r²SCAN gives Zr2V4Ge3C3 (space group C2/c) a cell volume per atom of 13 A^3/atom.
r2SCAN+rVV10 gives Ra4SbBr4 (space group C2/m) a density of electronic states at εF of 0.43 per eV per atom.